1T-VS₂ by LDA (VWN) -> net spin moment 0.00 μB per atom
NiF₃ (space group Pm3̄m) by optB88-vdW -> net spin moment 0.13 μB per atom
MnCo₂Ge (space group Fm3̄m), -4.5% biaxial strain in the (001) plane by r²SCAN -> net spin moment 1.25 μB per atom [experiment: unstrained MnCo2Ge (Fm-3m): saturation moment per atom 1.27 μB (magnetisation measurement)]
MoGaOCl₄ (space group C2) by r²SCAN -> net spin moment 0.14 μB per atom
PdNi2Zn (space group P4/mmm) by AM05+SOC -> net spin moment 0.29 μB per atom
Hf2Mn2Al3 (space group P6/mmm) by r²SCAN (remark: not the ground state) -> net spin moment 0.90 μB per atom
FePdCu2 (space group P4mm), +2% uniaxial strain along [100], other dimensions held by GGA-PBEsol -> net spin moment 0.74 μB per atom
HfZr₂VN₄ (space group P2/m) by GGA-PBEsol -> net spin moment 0.13 μB per atom
MnAl2 (space group P4/mmm) by HSE -> net spin moment 1.00 μB per atom
NiPd₅Ag₂ (space group P2/m), on the lattice of Pd5PtAg2 by optB86b-vdW+SOC -> net spin moment 0.23 μB per atom
Mn₃ZnN antiperovskite by HSE -> net spin moment 2.24 μB per atom
NaIrF₆ (space group R3̄) by GGA-PBEsol (remark: doubtful: it relaxed to a cell whose proportions differ from the given one's by over 8%) -> net spin moment 0.25 μB per atom
GdNbO4 (space group P2/c) by r²SCAN -> net spin moment 1.17 μB per atom
WVS₃Se (space group P3m1), +1.5% biaxial strain in the (0001) plane by r2SCAN+D3(BJ) -> net spin moment 0.16 μB per atom
Fe₂CrCSn (space group P4/mmm), -1.5% uniaxial strain along [001] by GGA-PBEsol -> net spin moment 0.62 μB per atom
CdMnCr₄Se₈ (space group F4̄3m) by GGA-PBEsol -> net spin moment 1.21 μB per atom